## slab model of the monoclinic Hf₀.₅Zr₀.₅O₂ (001) surface (P21/c, free-standing, 6 cation layers), Hf–Zr plane-alternated film, 2×1 periodicity, bare, 2 Lu_Hf and 1 V_O per cell of area 53 Å², dopants in the second cation layer on the lower-vacuum-level side of the undoped film
r²SCAN on r²SCAN+rVV10 geometries results
remark: the same calculation in r2SCAN+rVV10 missed its lab check
E_seg of Lu from mid-film, negative = favorable: -0.087 eV per Lu

## a free-standing (001) film of 6 cation layers cut from polar orthorhombic (Pca21) ZrO2, polar axis c, 1×2 cell, with 2 × (OH⁻ added on the positive face and H⁺ added on the negative face), doped with 2 Lu for Zr and 1 O vacancy per 53 Å² cell, dopants in the outermost cation layer at the polarization's positive face
LDA on r²SCAN+rVV10 geometries results
remark: the same calculation in r2SCAN+rVV10 missed its lab check; the doped film is only metastable with the dopants in the middle; includes a rearrangement of a face with the dopants in the middle
E_seg of Lu from mid-film, negative = favorable: 0.045 eV per Lu